| Compound | Space group | Functional | D(E) averaged from about 0.4 eV below to about 0.4 eV above EF [states/eV per atom] |
|---|---|---|---|
| Pt2Pd2GeSi | Cm | r2SCAN | 0.316 |